Simulation summary

Task: estimate the r²SCAN result for MoTa₂B₆ (P6/mmm, no. 191).
Answer: N(EF) including spin-orbit coupling 0.32 per eV per atom

Q: What does r²SCAN give for Ir₂CoSr₂ (Immm, no. 71)?
A: The N(EF) including spin-orbit coupling is 0.38 per eV per atom.

Task: estimate the r²SCAN result for In₂Ti₃Hf₂ (C2/m, no. 12).
Answer: N(EF) including spin-orbit coupling 0.65 per eV per atom

Q: What does r²SCAN give for Al₂Pd₈Ta (Immm, no. 71)?
A: The N(EF) including spin-orbit coupling is 0.32 per eV per atom.

Task: estimate the r2SCAN+rVV10 result for Ca2InSbP (P21/m).
Answer: N(EF) including spin-orbit coupling 0.16 per eV per atom

Task: estimate the r²SCAN result for HfCaAsP (R3m, no. 160).
Answer: N(EF) including spin-orbit coupling 0.11 per eV per atom

Task: estimate the r²SCAN result for AlInPt₂Ti₂ (P6̄m2, no. 187).
Answer: N(EF) including spin-orbit coupling 0.56 per eV per atom

Task: estimate the r²SCAN result for Al₃Pt₂Ca (C2/m, no. 12).
Answer: N(EF) including spin-orbit coupling 0.34 per eV per atom and atomisation energy per atom including spin-orbit effects 4.84 eV/atom

Q: What does r²SCAN give for SnNi₂LaAs (P4/nmm, no. 129)?
A: The N(EF) including spin-orbit coupling is 0.70 per eV per atom.

Task: estimate the r²SCAN result for Cu₂AcGeSi (I4mm, no. 107).
Answer: N(EF) including spin-orbit coupling 0.29 per eV per atom

Q: What does r²SCAN give for AlTa (Cmcm, no. 63)?
A: The N(EF) including spin-orbit coupling is 0.46 per eV per atom and the atomisation energy per atom including spin-orbit effects is 5.82 eV/atom.

Task: estimate the r²SCAN result for LaIrCuAl5 (Imm2).
Answer: N(EF) including spin-orbit coupling 0.32 per eV per atom and atomisation energy per atom including spin-orbit effects 4.66 eV/atom

Q: What does r²SCAN give for CuPtTa (P6̄m2, no. 187)?
A: The N(EF) including spin-orbit coupling is 0.52 per eV per atom and the atomisation energy per atom including spin-orbit effects is 5.93 eV/atom.

Q: What does r²SCAN give for Zr₂Hf₃Sb₂ (C2/m, no. 12)?
A: The N(EF) including spin-orbit coupling is 0.75 per eV per atom.

Task: estimate the r²SCAN result for Pt₈V₂Ta (C2/m, no. 12).
Answer: N(EF) including spin-orbit coupling 0.71 per eV per atom and atomisation energy per atom including spin-orbit effects 5.85 eV/atom

Task: estimate the r²SCAN result for Bi₂MnZr₆ (P6̄2m, no. 189).
Answer: N(EF) including spin-orbit coupling 0.56 per eV per atom